DFT results

At the DFT-HSE06 level, a neutral In interstitial in Y3Rh4In7 [P-1] (28-atom cell) shows a DOS within ~0.4 eV of E$_F$ of 0.395 states/eV per atom. According to DFT-r2SCAN, the (11$\bar{2}$0) surface plane of Ti$_4$C$_2$PSe [No. 187] (thickness t = 4.8 Å) has a DOS within ~0.2 eV of E$_F$ of 0.588 states/eV per atom. At the r²SCAN+D4 level, the (010) surface plane of SrZnO$_2$ [No. 62] (thickness t = 6.6 Å) shows an E$_{vac}$ − E$_{CBM}$ of 2.94 eV. At the DFT-PBEsol level, Ag$_2$PbSnCl$_6$ [No. 146] shows an elastic constant C$_{13}$ of 25.42 GPa, an elastic constant C$_{33}$ of 28.02 GPa, an elastic constant C$_{44}$ of 5.35 GPa and a VRH Poisson's ratio of 0.436. At the EV93 level, Ta$_2$NbW$_2$Mo$_4$ [No. 12] shows a DOS within ~0.4 eV of E$_F$ of 0.476 states/eV per atom. At the HISS+SOC level, the (010) surface of RuSeTe [P21/c] (12.3 Å film) shows an E$_{vac}$ − E$_{CBM}$ of 4.27 eV. According to DFT-HSE06, Y$_4$N$_2$STe$_2$ [No. 12] has a theoretical energy band gap of 1.53 eV. At the HSE12 level, the (001) surface plane of Ta$_2$NiGe [No. 11] (thickness t = 13.1 Å) (remark: doubtful: it includes the strain energy of another functional's geometry) shows a surface energy σ of 2.62 J m-2. According to DFT-PBEsol, vanadium at the Ti position in a sheet of HfTiSSe$_3$ (substitution level 1/6) (remark: doubtful: the moment doesn't fit the electron count, so bands are partly filled on this k-mesh) has a total spin magnetic moment of the cell of 1.363 Bohr magnetons and a largest single-site spin moment (m$_{max}$) of 1.106 Bohr magnetons. According to DFT-PBEsol, La$_4$AlGa$_3$ [No. 12] has a DOS within ~0.4 eV of E$_F$ of 0.634 states/eV per atom, a Hill shear modulus of 36.27 GPa, an isotropic Young's modulus in the Voigt–Reuss–Hill (VRH) scheme of 90.77 GPa, a highest Gamma-point phonon wavenumber of the calculated cell of 262.2 cm-1, a mixing enthalpy with respect to Cmcm LaAl and Cmcm LaGa of -15.97 meV per atom and a VRH Poisson's ratio of 0.251. According to DFT-r2SCAN, Ge substituting for Ga in TiPt2Ga [Pmmn] (1 in 8) has a DOS within ~0.4 eV of E$_F$ of 0.522 states/eV per atom. At the DFT-PBEsol level, a neutral Co vacancy in Co2AuSe4 [I41/amd] (28-atom cell, from the pure elements) shows a formation enthalpy of 2.11 eV. At the DFT-HSE06 level, the (100) surface of Mg2LaPt2 [I4/mmm] (8.1 Å film) shows an E$_{vac}$ − E$_F$ of 3.47 eV. At the DFT-HSE06 level, a thin film exposing the (010) face of SrNiF$_4$ (~7 Å thick, indexed on the ordered crystal's axes, outermost F replaced by H) shows a largest single-site spin moment (m$_{max}$) of 1.698 Bohr magnetons. At the r²SCAN+D3(BJ)-ATM level, a neutral missing N atom (site 5 of 8) in GaAl$_4$B$_3$N$_8$ [No. 8] (48-atom host supercell) shows a total spin magnetic moment of the cell of 1 Bohr magnetons and a largest single-site spin moment (m$_{max}$) of 0.059 Bohr magnetons. At the DFT-r2SCAN level, the (110) surface plane of Cr$_3$Ru [No. 123] (thickness t = 6.0 Å) (remark: doubtful) shows a DOS within ~0.2 eV of E$_F$ of 0.908 states/eV per atom, a spin polarisation near the Fermi level of 37.81 % and a largest single-site spin moment (m$_{max}$) of 3.355 Bohr magnetons. According to DFT-HSE06, dittmarite-type KH$_2$MnPO$_5$ (remark: not the ground state; doubtful: the run may have ended in a false, metastable or unconverged electronic or spin state) has a theoretical energy band gap of 4.55 eV. At the DFT-PBEsol level, Au$_4$C$_6$Se$_3$S$_3$ [No. 1] shows a ΔH$_f$ of 0.19 eV/atom. At the DFT-r2SCAN level, Ba at the Sr position (4-fold site) in Sr$_9$CaSi$_6$ [No. 12] (substitution level 1/18) shows a DOS within ~0.4 eV of E$_F$ of 0.424 states/eV per atom. According to optPBE-vdW, a free-standing 2D crystal of TiS$_2$ [No. 186] (5 layers thick) (remark: doubtful: the smearing may have much effect on the result) has an E$_{vac}$ − E$_{CBM}$ of 5.97 eV. According to HISS, the (110) surface plane of HfTiSe$_4$ [No. 74] (thickness t = 12.9 Å) has a theoretical direct gap E$_g$,dir of 0.965 eV. According to DFT-HSE06, the (11$\bar{2}$0) surface plane of InAl$_3$As$_2$Sb$_2$ [No. 160] (thickness t = 10.6 Å) has a mean nearest-neighbour (NN) spacing of 2.546 Å, a slab thickness between the outermost nuclei of 9.293 Å and a smallest interatomic separation of 2.429 Å. At the DFT-r2SCAN level, a neutral Ni antisite on the Al site in FeCoNiAl [No. 216] (32-atom host supercell) shows a DOS within ~0.4 eV of E$_F$ of 0.534 states/eV per atom, a spin polarisation near the Fermi level of -42.89 % and a largest single-site spin moment (m$_{max}$) of 3.158 Bohr magnetons. At the r²SCAN+SOC level, Pd at the Pt position (next to 1 Al, 7 Pt and 4 Zn) in Pt$_5$Zn$_2$Al [No. 55] (substitution level 1/20) (remark: doubtful: it includes the strain energy of another functional's geometry) shows an energy of substitution of -0.10 eV. According to r²SCAN+SOC, Lu at the Nb position in A15 Nb$_3$Ir (substitution level 1/24) has a DOS within ~0.4 eV of E$_F$ of 0.642 states/eV per atom. According to DFT-r2SCAN, NdSeF [P4/nmm] has a largest single-site spin moment (m$_{max}$) of 2.728 Bohr magnetons. At the rVV10 level, a free-standing 2D crystal of WMo$_2$S$_6$ [No. 8] (4 layers thick) (remark: doubtful) shows an E$_{vac}$ − E$_{CBM}$ of 4.67 eV. At the PET-OMat-S (machine-learned potential) level, MgCu$_2$GeSe$_4$ [No. 121] shows a Hill shear modulus of 23.29 GPa, an isotropic Young's modulus in the Voigt–Reuss–Hill (VRH) scheme of 61.33 GPa, an elastic constant C$_{11}$ of 76.27 GPa, an elastic constant C$_{12}$ of 48.74 GPa, an elastic constant C$_{13}$ of 45.07 GPa and an elastic constant C$_{33}$ of 72.95 GPa. At the HSEsol level, Co4Al3Ge [Pmmm] shows a DOS within ~0.4 eV of E$_F$ of 0.276 states/eV per atom, a spin polarisation near the Fermi level of 9.97 % and a largest single-site spin moment (m$_{max}$) of 0.882 Bohr magnetons. According to DFT-r2SCAN, Li$_2$Al$_2$Se$_3$S [No. 5] has a conduction-band effective mass of 0.41 mₑ. According to DFT-r2SCAN, In$_3$GaAl$_4$N$_2$P$_6$ [No. 8] has a ΔH$_f$ of -0.38 eV/atom. At the DFT-r2SCAN level, Lu substituting for Sn (10-fold site) in Pt2Sn3 [P63/mmc] (16.7% Lu) shows a lattice parameter a of 4.392 Å, a c-axis lattice parameter of 13.05 Å, an average distance from the dopant site to its 10 nearest neighbors of 3.074 Å and a volume change per atom of 0.906 %.